First-principles data

r2SCAN run on Zn3Rh (space group I4/mmm) finished: mass that the first step gives off as Zn = 10.9 %